Calculated properties

Compound & Space group & System & Theory & Remark & Result \\
\hline
melt-quenched amorphous InGaZnO4 (quench rate 3 K/ps) & - & O atom (bonded to 2 In, 1 Ga and 1 Zn; 2.60 Å from the defect) at interstitial H (charge +1; as a hydroxyl; nearest metals Zn at 2.3 Å, In at 2.7 Å, In at 2.7 Å, In at 2.8 Å and Zn at 3.0 Å) & r2SCAN & not checked against measurements; a learned potential made the glass; without the cell's charged background, about 0.2 eV higher per unit of positive charge; with the core hole its sign may differ & initial-state chemical shift of the O 1s binding energy from its mean in the defect-free film 0.68 eV; change in the atom's initial-state O 1s binding energy on introducing the defect -0.01 eV \\
scission of surface-bound B2 to 2 surface-bound B atoms on the Ni/Si termination of NiSi(111) & - & - & RPBE//rev-vdW-DF2 & not checked against measurements & energy change of the surface reaction, each species adsorbed on its own -0.70 eV \\
amorphous In-Ga-Zn oxide (In:Ga:Zn = 5:1:3) & - & In atom (neighbours O at 2.09, 2.10, 2.18, 2.27, 2.33 and 2.40 Å; nearest metal Zn at 3.08 Å), defect-free, quenched sample 4 & LAK ΔSCF on r²SCAN geometries & not checked against measurements; a learned potential made the glass & In 3d core-level binding energy shift relative to the In average in the defect-free film -0.23 eV \\
reaction Al(CH3)(Cp)* → Al(CH3)* + (Cp)* on Al-terminated θ-CuAl2(001) & - & - & harmonic transition-state theory on rev-vdW-DF2 & this method missed its lab check on barriers & 300 °C reverse rate constant per site at unit coverages, log10(k/s⁻¹) 9.0 \\
MnP-type PtSi & - & - & r2SCAN & not checked against measurements; the lattice has imaginary phonons at 295 K in one or more functionals & total Fermi surface area, summed over both spins 18.1 Å⁻²; average Fermi velocity 8.18 ×10⁵ m/s; density of states at the Fermi level 0.221 states/(eV atom) \\
bond scission of adsorbed CHCF that gives CCF* and H* on iridium (111) & - & - & rev-vdW-DF2 & this method missed its lab check & E_TS − E_IS, with the adsorbed reactant as initial state 1.47 eV; apparent activation energy relative to the gas-phase reactant -2.26 eV \\
Si27C18O45H54 model of porous organosilicate glass (SiCOH) with two methyls for every three silicon atoms & - & reaction Si-CH3 + H2 → Si-H + CH4 of one molecule with one Si-CH3 bond, at one 1.83 Å bond picked as typical, with the attacked Si bonded to 3 O and 1 C, and the leaving C to 3 H and 1 Si at angles of 110°, 110° and 112° to the bond, with the molecule beside it, before it reacts & r²SCAN+rVV10 & the glass is a bond-switching model & r(Si_attacked–C_leaving) 1.83 Å; distance from the molecule-derived attacking H to the attacked Si site 5.08 Å; interatomic distance between the reacting molecule's attacking H and the migrating H 0.75 Å; d(C_leaving–H_transferred) 4.14 Å \\
a-SiO2/a-InGaZnO4 interface with a nearby oxygen vacancy & - & 1.2 Å into the amorphous InGaZnO4 from interface 2, at a site bonded to 3 In & HSE06 & one site in one model & total spin magnetisation in charge state +1 1 μB; shortest In-In distance across the vacancy in charge state +1 3.29 Å; maximum Hirshfeld spin moment on a single atom (In), charge state +1 0.46 μB \\
reaction InH2Cl(g) → InHCl(g) + H(g) & - & - & B2GP-PLYP-D3(BJ)//ωB97X-D3(BJ) & not checked against measurements & energy required to break the bond at T = 0 K 2.82 eV \\
rearranged configuration of clean monoclinic HfO2(001) after Br-for-O substitution (5.7 O nm⁻², 2 Br per O) & - & 1.05 nm² cell & r²SCAN+rVV10 & a rebuilt layer, which a real surface needn't reach & vacuum level shift relative to the unmodified surface, referenced to the electrostatic potential deep in the slab 0.50 eV \\
Lu3BC3 & Cmcm & r2SCAN structure, axes a < b < c & HSE06 + Boltzmann transport with a constant mean free path & the same calculation in r2SCAN missed its lab check & ordinary Hall coefficient R_0 at 295 K in a weak field parallel to a (negative for electron-like carriers) -45.1 ×10⁻¹⁰ m³/C; ordinary R_H at 295 K (H ∥ b, low-field limit, negative if electron-like) -41.0 ×10⁻¹⁰ m³/C; ordinary weak-field Hall coefficient at 295 K with the field along the c axis (negative for electron-like carriers) 59.9 ×10⁻¹⁰ m³/C; ordinary R_H at 295 K (low-field limit, directional average, negative if electron-like) -8.75 ×10⁻¹⁰ m³/C \\
AlN & - & native N interstitial, charge +1, spin 1, about Cs symmetry, nucleus: Al with 4 N at 1.86 to 1.90 Å, 4.43 Å from the atom with the most spin, mean of 2 alike & r²SCAN on HSE06 geometries & the isotropic part lacks core polarization & isotropic component of the aluminum-27 hyperfine interaction 3.28 MHz; ²⁷Al anisotropic hyperfine constant b (A∥ = a + 2b) 0.54 MHz \\
gaseous Mo(PF3) & - & name: (trifluorophosphine)molybdenum & ωB97M-V//ωB97X-D3(BJ) & not checked against measurements; a ground state's spin is unsure; spin-contaminated & vertical electron affinity (VEA) 0.92 eV; electron affinity E(optimized neutral) − E(optimized anion) 1.02 eV; vertical detachment energy of the anion 1.10 eV \\
MoOBr⁺ formation from gaseous MoO2Br⁺ by neutral loss of O & - & - & ωB97M-V//ωB97X-D3(BJ) & not checked against measurements; unsure, as CCSD(T) disagrees & energy of dissociation at 0 K 4.90 eV \\
loss of one H atom from adsorbed CHCC to the surface, forming CCC* and H*, on Si-terminated TaSi2(10-12) & - & - & harmonic transition-state theory on optB88-vdW//rev-vdW-DF2 & the same calculation in rev-vdW-DF2 missed its lab check on barriers; the surface itself rearranges & log10 of the forward rate constant in s⁻¹ at 200 °C 0.9; log10 of the forward rate constant in s⁻¹ at 300 °C 3.0; log10 of the forward rate constant in s⁻¹ at 400 °C 4.5; 300 °C reverse rate constant per site at unit coverages, log10(k/s⁻¹) 5.0 \\
atomic Br adlayer on Si-terminated tetragonal WSi2(112) & - & 1.24 nm² cell & rev-vdW-DF2 & - & work function for an areal density of 0.8 adsorbates per nm² 4.86 eV; average QTAIM (Bader) charge per adsorbate at 0.8 nm⁻² -0.64 e; work function for an areal density of 3.2 adsorbates per nm² 5.35 eV; average QTAIM (Bader) charge per adsorbate at 3.2 nm⁻² -0.62 e; work function for an areal density of 4.8 adsorbates per nm² 5.58 eV; average QTAIM (Bader) charge per adsorbate at 4.8 nm⁻² -0.61 e \\